Calculated properties

r2SCAN+rVV10 run on trisilylamine adsorbed on fluorinated rutile SnO2(110), with 4.7 terminal F and 4.7 bridging F per nm², not dissociated, surface concentration 0.78E14 cm-2 (remark: the gap nearly closes, so it's sensitive to the cell and method; at best metastable, as a reacted form is lower in r2SCAN+rVV10) finished: shortest adsorbate-surface Si(ads)···F(surf) contact (non-bonded) = 3.14 angstrom, largest adsorption-induced change in Si-N bond length = 0.019 angstrom, largest adsorption-induced change in Si-H bond length = -0.010 angstrom